When a F–Al defect pair (F_i–Al_Ga) in GaN (charge 0, spin 1/2, about Cs symmetry, nucleus: Ga with 4 N at 1.96 to 1.97 Å, 2.56 Å from the atom with the most spin) is calculated with PBEsol on HSE06 geometries (remark: this charge is never the stable one), the CQ(⁶⁹Ga) is 3.42 MHz and the site spin magnetisation (Voronoi-cell integration) is 0.003 electrons.